- YSc2In3Se6 (space group C2/m): HSE06 calculated band gap 0.80 eV
- Hf2 S3 Se1 (space group P-3m1, no. 164): r2SCAN+D3(BJ) calculated band gap 1.06 eV
- RbK2TlI4 (rubidium potassium thallium iodide) (space group P2/m, no. 10): r²SCAN calculated band gap 3.92 eV
- Zn2Pb2Bi3As (zinc lead bismuth arsenide) (space group C2, no. 5): r²SCAN calculated band gap 0.00 eV
- laurite (RuS2), at 3 GPa: HSE06 calculated band gap 1.76 eV [experiment: RuS2 (laurite, Pa-3) at ambient pressure: band gap = 1.4 eV (approximate value)]
- Al1 Ga2 P2 Sb1 (space group P3m1, no. 156), at 1.5 GPa: HSEsol calculated band gap 0.53 eV
- Ni5PTe2 (space group I4/mmm), on the lattice of Ni5AsTe2: HSE06 calculated band gap 0.00 eV
- In4BN2Sb3 (space group R3m): PBEsol calculated band gap 0.00 eV